First-principles data

SOGGA run on BaIn₃Bi, film with its surfaces parallel to the (100) planes, film thickness ~7 Å finished: work function Φ = 3.54 eV
r²SCAN run on (11-20) trigonal RuAgCu₂ surface [P3m1, trigonal], film 4.0 angstroms in thickness (remark: doubtful) finished: work function Φ = 4.36 eV
GGA-PBEsol run on (10-10) hexagonal IrZnGa surface [P-62m, hexagonal], film 14.4 angstroms in thickness finished: work function Φ = 4.72 eV
optPBE-vdW run on (11-20) rhombohedral BaAuZnIn surface [R3m, rhombohedral], film 6.8 angstroms in thickness finished: work function Φ = 3.04 eV
HSE run on (10-10) hexagonal Ti₃Ir₂Zn₃ surface [P-62m, hexagonal], film 12.0 angstroms in thickness finished: work function Φ = 3.98 eV
r2SCAN+D3(BJ) run on (001) monoclinic ZrNbO₄ surface [C2/m, monoclinic], film 19.2 angstroms in thickness (remark: doubtful: a missing or small moment may come from starting with too little spin, or none) finished: work function Φ = 2.41 eV
GGA-PBEsol run on (11-20) hexagonal Ta₂MoN₃ surface [P-6m2, hexagonal], film 4.4 angstroms in thickness finished: work function Φ = 4.11 eV
GGA-PBEsol run on (110) cubic TaPtCuZn surface [F-43m, cubic], film 4.3 angstroms in thickness finished: work function Φ = 4.77 eV